Ca2Se3Y (P-3m1, trigonal) by DFT-PBEsol → density of states N(E) averaged over approximately EF ± 0.2 eV 0.234 states/eV per atom, VRH shear modulus G 39.78 GPa, polycrystalline Young's modulus (Hill) 98.37 GPa, elastic tensor component C11 112.8 GPa, elastic tensor component C12 30.69 GPa, elastic tensor component C13 42.98 GPa
Hg2GaAlCl4 (Cm) by DFT-r2SCAN → formation energy from the elements -1.07 eV per atom
Ag2CrPt9 (P4/mmm, tetragonal) by DFT-r2SCAN (remark: doubtful) → VRH shear modulus G 67.46 GPa, polycrystalline Young's modulus (Hill) 184.0 GPa, elastic tensor component C11 289.3 GPa, elastic tensor component C12 196.8 GPa, elastic tensor component C13 191.3 GPa, elastic tensor component C33 290.8 GPa
CaCu2GeS2Se2 (C2, monoclinic) by TASK → computed band gap 1.83 eV
Fe5Si (C2/m, monoclinic), spins ferromagnetic by OFR2 → density of states N(E) averaged over approximately EF ± 0.2 eV 0.684 states/eV per atom, spin polarization P close to the Fermi level 12.10 %, largest single-site spin moment (m_max) 2.300 μB
Ca6Sc2O (Fm-3m) by DFT-HSE06 → volume 31.4 Å3/atom
Co7Ni2 (Immm, orthorhombic), on the lattice of Ni2Cu7 by optPBE-vdW → total magnetic moment per atom 1.41 μB per atom
Ba3Ti2O7 (Imm2), -2% biaxial strain in the (010) plane by DFT-PBEsol → strain energy 9.187 meV/atom, average in-plane stress (σxx + σyy)/2 (tensile > 0) -5.541 GPa
Mn2V (Fd-3m, cubic) by DFT-r2SCAN → density of states N(E) averaged over approximately EF ± 0.2 eV 1.571 states/eV per atom, VRH shear modulus G 88.05 GPa, polycrystalline Young's modulus (Hill) 237.6 GPa, elastic tensor component C11 330.8 GPa, elastic tensor component C12 228.9 GPa, elastic tensor component C44 127.0 GPa
MoO8V2 (Cmm2, orthorhombic), -1.5% uniaxial strain along [100] by evGW0@PBEsol → computed band gap 2.54 eV
I3N3W2 (Pm, monoclinic) by rVV10 → volume 24.4 Å3/atom
As3Mg2Sb (Cmc21, orthorhombic), at 1 GPa by DFT-PBEsol → volume 27.0 Å3/atom